| crystal | space group | case | method | result |
|---|---|---|---|---|
| Fe4Ni | - | film, in (100) orientation,, t_film ≈ 12 Å, surface ∥ parent {211}_cubic | r2SCAN | density of states within about 0.2 eV of the Fermi level 0.602 states/eV per atom; spin polarisation near the Fermi level -56.46 %; largest spin moment on one atom 3.012 μB |
| VTaTe4 | P2/m, #10 | - | LDA (VWN) | density of states within about 0.2 eV of the Fermi level 0.673 states/eV per atom; spin polarisation near the Fermi level 5.95 %; largest spin moment on one atom 0.899 μB |
| Cu2Al3 | R-3m, #166 | - | PBEsol | density of states within about 0.2 eV of the Fermi level 0.328 states/eV per atom |
| ordered W0.5Mo0.5Si2(010) surface | Cmmm, #65 | slab thickness = 11.7 Å | r2SCAN+SOC | density of states within about 0.2 eV of the Fermi level 0.289 states/eV per atom |